Q: What does r2SCAN with HSE06 band edges give for NbPt₂ on AlGaN₂(000-1) (remark: this method failed its lab check)?
A: The electron barrier is 2.07 eV and the hole barrier is 2.12 eV.